{"compound": "Ba₃Pt₈Ag", "space_group": "R3m, No. 160", "method": "r2SCAN", "resistivity times mean free path along worst axis [×10⁻¹⁶ Ω m²]": 16.8}
{"compound": "V₃Fe", "space_group": "Fm3̄m, No. 225", "method": "r2SCAN", "absorption of a small sphere in water (400 to 700 nm) [μm²/μm³]": 10, "absorption of a small sphere in water (700 to 1350 nm) [μm²/μm³]": 3.3}